Simulation summary

rhombohedral Au3SnBi3 [R-3], (10-11) surface, 13.6 Å slab by MS-B86bl → density of states N(E) averaged over approximately E_F ± 0.2 eV 0.406 states/eV per atom
Lu3NiGa2In2Ge [Amm2] by GGA-PBEsol → volume per atom 19 Å3/atom
trigonal ordered PtS0.8Se0.6Te0.6 [P3m1], neutral vacant tellurium site (Va_Te) (site 2 of 3), 45-atom supercell, referenced to the pure elements by SOGGA (remark: doubtful: it includes the strain energy of another functional's geometry) → E_form 1.9 eV
orthorhombic ordered Mg0.25Zn0.75O [Pmc2_1], nitrogen replacing oxygen (N_O) (site 1 of 4), 12.5% N substitution by r²SCAN → lattice constant a 3.226 angstrom, lattice constant b 11.38 angstrom, lattice constant c 5.211 angstrom, mean distance between the dopant and its 4 nearest neighbours 2.002 angstrom, volumetric strain based on volume per atom 0.892 %
monoclinic NbPt2Pd6 [C2/m], (001) surface, 17.7 Å slab by r²SCAN → work function 4.9 eV
tetragonal ZrNi2Al5 [I4/mmm], tungsten replacing zirconium (W_Zr), substituted fraction x = 1/5 by optB86b-vdW → density of states N(E) averaged over approximately E_F ± 0.4 eV 0.293 states/eV per atom
orthorhombic Hg3STe2 [Imm2], (100) surface, 4.5 Å slab by LDA → surface energy per unit area 0.2 J/m^2
orthorhombic ordered Pb2SnS1.5Se1.5 [Pmm2], gallium replacing tin (Ga_Sn) (next to 4 S and 2 Se), substituted fraction x = 1/4 by GGA-PBEsol → theoretical gap between the highest occupied and lowest unoccupied levels 0.000 eV
Sc2Mn2Ga2C [C2/m], (100) surface, 4.3 Å film by PBEsol+DMFT → long-time d-shell moment in the paramagnet (maximum over sites) 3.782 μB, largest instantaneous d-shell magnetic moment 3.889 μB
D019 MoCo3, gallium replacing cobalt (Ga_Co), substituted fraction x = 1/18 by GGA-PBEsol → lattice constant a 5.064 angstrom, lattice constant c 4.053 angstrom, mean distance between the dopant and its 12 nearest neighbours 2.547 angstrom, volumetric strain based on volume per atom 1.325 %
15R-ZnS [R3m], Te substituting for S (site 1 of 5), 1 in 15 by HSE06 (remark: doubtful: it includes the strain energy of another functional's geometry) → energy of substitution 1.1 eV
Li2PtH6 [Fm-3m], Ga substituting for Pt, 1 in 8 by r²SCAN → total spin moment per cell 1 μB, largest local spin magnetic moment μ_spin 0.117 μB
orthorhombic AgAlO2 [Pna2_1], bromine replacing oxygen (Br_O) (2-fold site), substituted fraction x = 1/16 by r²SCAN → lattice constant a 5.602 angstrom, lattice constant b 7.100 angstrom, lattice constant c 5.454 angstrom, mean distance between the dopant and its 2 nearest neighbours 2.461 angstrom, volumetric strain based on volume per atom 6.466 %
cubic Cr4AlTe8 [F-43m] by MACE-MPA-0 (machine-learned potential) → ΔE_f -0.3 eV/atom
rhombohedral CoAuSn4 [R-3m], (10-10) surface, 7.7 Å slab by HSE06 → work function 4.5 eV
Cr3CN [Cmcm], (110) surface, 7.9 Å film by HISS → theoretical band-gap energy 0.0 eV
In3Al2P3Sb2 [Cm] by GGA-PBEsol (remark: doubtful) → hole effective mass m_h* harmonically averaged over directions 0.131 m_0
orthorhombic BaPd5Ga2 [Immm] by r²SCAN → density of states N(E) averaged over approximately E_F ± 0.2 eV 0.280 states/eV per atom
monoclinic Li5NbO5 [C2/c] by HSE06 → theoretical maximum bandgap in the neighbourhood of the Fermi energy 5.542 eV, theoretical gap between the highest occupied and lowest unoccupied levels 5.542 eV
tetragonal ordered Mo0.5W0.5O3 [P4mm] by WC (remark: doubtful: the cell and its end members may not have kept one structure) → mixing enthalpy with respect to P4/nmm WO3 and P4/nmm MoO3 2.887 meV atom⁻¹
YScN2 [Cmmm], C substituting for N (site 4 of 4), 1 in 24 by HSE06 (remark: doubtful: it includes the strain energy of another functional's geometry) → energy of substitution 4.6 eV
orthorhombic Fe5NiB6 [Amm2], phosphorus replacing boron (P_B) (site 1 of 4), substituted fraction x = 1/18 by GGA-PBEsol → energy of substitution 0.6 eV
orthorhombic GaSF [Pnnm], two-dimensional crystal, 1L by PBEsol+D3 → theoretical minimum direct energy gap 3.792 eV
Zr3RhCo2Ga3, (10-10) film, about 12 Å thick (on the ordered crystal's own axes), with Fe for the outermost Co by HSE06 → work function 3.9 eV
cubic Sc6Ga2O [Fm-3m] by SevenNet-0 (machine-learned potential) → bulk elastic modulus 114 GPa
tetragonal MnFe3Ni2 [P4mm], (110) surface, 6.0 Å slab by HSE06 → net spin moment 2.5 μB per atom
monoclinic Zr2CoGe [P2_1/m] by MACE-MPA-0 (machine-learned potential) (remark: without LO-TO splitting) → highest-frequency Γ mode without LO–TO splitting 216 cm⁻¹
cubic Ba2TiNbO6 [Fm-3m], neutral vacant barium site (Va_Ba), cell size N_atoms = 40 by GGA-PBEsol → density of states N(E) averaged over approximately E_F ± 0.4 eV 0.168 states/eV per atom
monoclinic MoInO4 [P2_1/c] by r²SCAN → average nearest-neighbor distance around Mo (CN = 6) 1.968 angstrom
B2 PdAl [Pm-3m], Ta substituting for Pd, 1 in 16 by LDA → density of states N(E) averaged over approximately E_F ± 0.4 eV 0.365 states/eV per atom
tetragonal AgBSe2 [I-42d], (110) surface, 6.0 Å slab by GGA-PBEsol → conduction band minimum below the vacuum level 4.0 eV
MgSc4PtCu2 [R-3m] by r²SCAN → lattice constant a 4.695 angstrom, lattice constant c 23.29 angstrom, mass density 5.897 g cm⁻³, mean nearest-neighbour distance 2.785 angstrom, minimum interatomic distance 2.715 angstrom